compound  functional  remark  energy change on exchange with a surface atom [eV]
Rh_1 on Mo(100)  GGA-PBEsol  -  -0.169
single ruthenium adatom on Ta(110) whose surface layer is a quarter Ag  r2SCAN+rVV10  the added element's arrangement is assumed  -1.685
Hf_1 on Cu(100)  r2SCAN+rVV10  -  -1.174
a single Ru adatom on W(110) with Ga in a quarter of its top layer  r2SCAN+rVV10  the added element's arrangement is assumed  -0.662